Simulation summary

| Compound | Symmetry | System | Method | Remark | Result |
|---|---|---|---|---|---|
| MoRh₂O₆ | P4₂/mnm | cell and coordinates from the r²SCAN meta-GGA | r2SCAN + Boltzmann transport with a constant mean free path | this method missed its lab check; it has a gap, or nearly one, in some functional, so may be no metal; the mean Hall coefficient's sign depends on the scattering that is assumed | low-field ordinary Hall constant at 295 K for a field applied along the a direction (positive if hole-like) 16.7 ×10⁻¹⁰ m³/C; ordinary Hall coefficient R0 in the low-field limit (T = 295 K, H ∥ c, negative for electrons) -3.62 ×10⁻¹⁰ m³/C; direction-averaged initial slope dρ_H/dB of the ordinary Hall resistivity at 295 K (negative if electron-like) 9.91 ×10⁻¹⁰ m³/C |
| fluorine substituting for oxygen in amorphous InGaZnO₄ with a low density of 5.53 g/cm³ | - | oxygen position formerly bound to gallium (1.81 Å), zinc (1.92 Å) and indium (2.13 Å) | HISS | a learned potential made the glass; not checked against measurements; one site in one model | reaction energy for filling the oxygen vacancy with ½F₂ (charge state 0 → +1, Fermi level at the CBM, negative if favorable) -3.86 eV; reaction energy for filling the oxygen vacancy with ½F₂ (charge state +2 → +1, Fermi level at the CBM, negative if favorable) -5.75 eV |
| Al(acac)(CH₃) on the Mo(321) surface | - | acac: acetylacetonate | rev-vdW-DF2 | - | net Bader charge of the adsorbate -0.53 e; ΔΦ_ads at an area of 1.11 nm² per adsorbate -0.60 eV; top harmonic vibrational frequency of the adsorbed species 3051 cm⁻¹ |
| Si₀.₅Ge₀.₅ (001) 2x1, clean, fully strained to Si, in-plane strain −2.0% | - | reaction Si2H6(g) → Si2H5* + H* (dissociative adsorption) at the two atoms of one dimer (bare Si and bare Si), 2.36 nm² surface cell | rev-vdW-DF2//r2SCAN+rVV10 | r2SCAN+rVV10 missed its lab check on barriers; one random arrangement of the alloy | forward reaction barrier from the adsorbed state 0.23 eV; ETS relative to separated reactants -0.29 eV; reverse barrier 1.95 eV; overall kinetic barrier (largest cumulative energy climb between any state and a later one) 0.23 eV |
| AgCa | Cmcm | - | RPBE + Boltzmann transport | the same calculation in r2SCAN missed its lab check | electron mean free path λ along a at 295 K, from the ρλ product and the phonon-limited resistivity 13.6 nm; electron mean free path λ along b at 295 K, from the ρλ product and the phonon-limited resistivity 13.6 nm; c-axis electron mean free path at 295 K, ρλ/ρph 15.6 nm; λe along a (current-weighted, T = 295 K) 15.7 nm; current-weighted average electronic mean free path in the b direction at 295 K 16.0 nm; current-weighted electron mean free path along the c axis at 295 K 16.8 nm |
| uncovered (111) face of aluminum | - | surface Al atom (bonded to 9 Al, and to C of the adsorbate; 0.1 Å above the adsorbate-free surface's top heavy atom) beside the adsorbed product of the step Mo(CO)6 → Mo(CO)5* + CO*, adsorbate coverage of 0.91 per nm² | r2SCAN+rVV10 | the product may have lower forms | d_min(Al–Al) 2.81 angstrom; longest Al–Al bond 2.90 angstrom; bond length between surface Al and adsorbate C 2.02 angstrom |
| Ni₃Ca₂Ge₂ | Pmma | r²SCAN geometry, b < c < a setting | DFT-PBEsol | - | ballistic conductance per unit area across the (111) plane 0.458 ×10¹⁵ S/m² |
| Al(CH₃CH(CH₂)CH₃)2Br* → Al(CH₃CH(CH₂)CH₃)2* + Br* on the Al-terminated Al₃Ti(110) surface | - | - | harmonic transition-state theory on rev-vdW-DF2 | this method missed its lab check on barriers | decadic logarithm of the forward rate coefficient in s⁻¹ at 200 °C 11.9; decadic logarithm of the forward rate coefficient in s⁻¹ at 300 °C 12.0; decadic logarithm of the forward rate coefficient in s⁻¹ at 400 °C 12.1; log₁₀(k_−1/s⁻¹), reverse step, per site with θ = 1 for each reacting adsorbate, T = 300 °C 10.3; reactive sticking coefficient at 300 °C (log10) 0.0 |
| amorphous InZnO_x (In/Zn = 1/3) | - | O atom (bonded to 1 In and 3 Zn; 3.22 Å from the defect) at an O vacancy holding two H (charge 0; as two H on metals; the missing O was bonded to 1 In and 3 Zn; nearest metals Zn at 1.9 Å, Zn at 2.1 Å, Zn at 2.2 Å, In at 2.3 Å and Zn at 3.0 Å) | LAK on r2SCAN geometries | such values missed their lab check; a learned potential made the glass | nuclear quadrupole coupling constant C_Q of ¹⁷O -0.75 MHz |
| monoclinic hafnium oxide | - | oxygen self-interstitial (Oᵢ), M_tot = 1 μ_B at q = -1, M_tot = 0 μ_B at q = -2 | DD-r2SCAN | one charge is never the lowest (negative U); the host also self-traps holes; such values missed their lab check | vertical photoluminescence energy for hole capture at charge -2 0.95 eV; optical ionization energy (vertical) for hole detrapping from charge -1 4.55 eV |
| amorphous In2O3 | - | O atom (bonded to 3 In; 3.46 Å from the defect) at an O vacancy holding two H (charge 0; as two H on metals; the missing O was bonded to 4 In; nearest metals In at 2.0 Å, In at 2.1 Å, In at 2.9 Å, In at 3.2 Å and In at 3.6 Å) | HSE06 on r2SCAN geometries | such values missed their lab check; a learned potential made the glass; the structure isn't a minimum in HSE06 | nuclear quadrupole coupling constant C_Q of ¹⁷O 4.59 MHz |
| molybdenite (molybdenum disulfide) | P6₃/mmc | oxygen dopant on a sulfur site (O_S) | DD-RSH-CAM | - | r_min(O–Mo), charge state q = 0 2.05 angstrom; distance of the O atom from the lattice site, charge 0 0.48 angstrom |
| amorphous indium gallium zinc oxide with an atomic ratio of In:Ga:Zn = 10:1:1 | - | In atom (with a share of the trapped electrons; neighbours O at 2.07, 2.13 and 2.13 Å; H at 2.34 Å; nearest metal In at 2.97 Å; 1.66 Å from the defect) at an O vacancy holding one H (charge -1; as H on metal; the missing O was bonded to 3 In and 1 Zn; nearest metals In at 1.7 Å, In at 2.0 Å, In at 2.3 Å, In at 3.5 Å and In at 3.9 Å) | DFT-r2SCAN | such values missed their lab check, which had only other elements; a learned potential made the glass; it may ionize in a larger cell; metals trap two of the electrons, and in HSE06 such forms are almost never as stable as charge +1; the sign means little, as η is near 1 | ¹¹⁵In quadrupolar coupling constant C_Q 214 MHz; quadrupolar asymmetry parameter ηQ 0.86 |
| dissociation of adsorbed CH₃CH(CH₃)C(CH₃)CH₃ into adsorbed CH₃C(CH₃)C(CH₃)CH₃ and H on Ru(0001) | - | - | RPBE//rev-vdW-DF2 | not checked against measurements | ΔE_rxn (species adsorbed separately) -0.29 eV |
| silicon-I | - | interstitial ruthenium atom (Ruᵢ), charge +1, spin 1/2, about D2d symmetry, nucleus: Si with 4 Si at 2.35 to 2.36 Å, 4.53 Å from the atom with the most spin, mean of 4 alike | DD-PBE0 on HSE06 geometries | - | spin density integrated over the atom's Voronoi cell 0.018 electrons |
| Cl at the Σ11 (113)[11̄0] symmetric tilt grain boundary in fcc Cu | - | dopant on Cu site, 3.14 dopant atoms/nm² | r2SCAN + Landauer transport | this method missed its lab check on pure metals' clean boundaries; may not be converged | segregation-induced change in GB specific resistance 0.45 fΩ m²; AR 0.515 fΩ m²; mean electron reflection probability 36.9 %; ballistic Landauer conductance per unit area 0.7153 ×10¹⁵ S/m² |
| yttrium-doped tetragonal Hf₀.₅Zr₀.₅O₂ (space group P42/nmc) with Y on 6.25% of its cation sites and compensating vacancies on 1.56% of its O sites | - | epitaxially strained to the (001) plane of the polar phase at +3% biaxial strain, in its own lowest-energy orientation, single Hf₁₅Zr₁₅Y₂O₆₃ SQS | DFT-r2SCAN | not checked against measurements; the tetragonal cell is distorted, and is tetragonal only on average | orientationally averaged ε∞ 4.59 |
| wurtzite aluminum nitride | P6₃mc | oxygen dopant on a nitrogen site neighboring a nitrogen monovacancy (O_N–V_N), charge -1, spin 1/2, about Cs symmetry, nucleus: N with 4 Al at 1.86 to 1.91 Å, 3.46 Å from the atom with the most spin, mean of 2 alike | PBEsol on HSE06 geometries | - | isotropic part of the nitrogen-14 hyperfine tensor 22.2 MHz; nitrogen-14 anisotropic hyperfine parameter (A∥ − a)/2 2.35 MHz; e²Qq/h (¹⁴N) 0.21 MHz; spin density integrated over the atom's Voronoi cell 0.055 electrons |
| Zn₂Sr | Imma | at the r2SCAN equilibrium geometry, lattice constants ordered a < c < b | r2SCAN + Boltzmann transport with a constant mean free path | not checked against measurements | relative resistivity change in a transverse magnetic field (orbital effect, averaged over three axes, B times mean free path of 100 T nm) 3.1 %; relative resistivity change in a transverse magnetic field (orbital effect, averaged over three axes, B times mean free path of 1000 T nm) 71 %; orbital LMR at B × MFP = 100 T nm (mean of three axes) 1.7 %; orbital LMR at B × MFP = 1000 T nm (mean of three axes) 23 % |
| amorphous indium gallium zinc oxide with an atomic ratio of In:Ga:Zn = 1:2:1 | - | O atom (bonded to 1 Ga and 2 Zn; 1.53 Å from the defect) at interstitial H (charge -1; as a hydroxyl; nearest metals Zn at 2.4 Å, Ga at 2.5 Å, Zn at 2.6 Å, Ga at 2.7 Å and Zn at 2.7 Å) | DFT-r2SCAN | such values missed their lab check; a learned potential made the glass; it may ionize in a larger cell; metals trap two of the electrons, and in HSE06 such forms are almost never as stable as charge +1 | nuclear quadrupole coupling constant C_Q of ¹⁷O 4.72 MHz; quadrupolar asymmetry parameter ηQ 0.35 |
| amorphous SiO2 with 4.1 OH per nm² | - | reaction [C2H3O2]* + HfI4 → I* + [C2H3O2]HfI3 at a full inhibitor layer of acetic acid (bound by AcOH + OH* → C2H3O2* + H2O; 3.4 per nm²), less one molecule per cell,, 1.45 nm² cell | r2SCAN+rVV10 | one patch of a glass that a learned potential made; the slab has a lower form | reacting Hf···O separation at the transition state 2.36 angstrom; reacting I···Si separation at the transition state 3.42 angstrom; reacting Hf···I separation at the transition state 2.82 angstrom; reacting O···Si separation at the transition state 1.91 angstrom |
| O_i in a-In-Ga-Zn-O (In:Ga:Zn = 1:4:1) | - | charge -2, as an oxide ion, with O bonded to Ga at 1.86 Å, Ga at 1.91 Å, In at 2.40 Å | DFT-r2SCAN | a learned potential made the glass | highest defect-mode frequency in the harmonic, fixed-host approximation 651 cm⁻¹; atoms-in-molecules (AIM) charge on that oxygen atom -1.32 e |
| yttrium-doped wurtzite AlN (33.3% of cation sites) | - | film orientation (0001), -3% biaxial strain, Al₃₂Y₁₆N₄₈ simulation cell, one quasi-random structure | r2SCAN+rVV10 | not checked against measurements | cell length a 3.245 angstrom; cell length c 5.334 angstrom |
| aqueous oxidation of the Si-H bond of Si(OSiH3)3-H (a cluster model of silicon's native oxide) by H2O2 | - | stepwise oxidation mechanism, 3 additional explicit waters, etchant concentration 1 mol/L | ωB97M-V/C-PCM//B3LYP-D4 | this method missed its lab check | Gibbs free energy of association of the separated reactants into the reactant complex at 25 °C 36.5 kJ/mol; Gibbs free energy of the intermediate (adduct) relative to the separated reactants at 25 °C 94.7 kJ/mol; second transition-state free energy at 25 °C for oxygen–hydrogen bond formation with hydrogen transfer and cleavage of the Si–H and O–O bonds, referenced to infinitely separated reactants 134.0 kJ/mol; G_rel of the product complex (25 °C, reference: infinitely separated reactants) -422.4 kJ/mol |